Calculated properties

Q: What does HSE06 hybrid DFT give for diffusion of the interstitial H along the Σ5 (210)[001] symmetric tilt grain boundary in diamond-cubic Si (charge 0) (remark: not checked against measurements)?
A: The segregation energy from the same defect in bulk Si (negative if bound) is -0.41 eV.